Ag substituting for Ir at the Σ3 (112)[1-10] symmetric tilt grain boundary in CsCl-type IrAl, one solute atom per 0.88 nm² | GGA-PBEsol (remark: not checked against measurements) | min E$_{seg}$ vs. substitutional solute in bulk IrAl (E$_{seg}$ < 0: segregation favored) -0.67 eV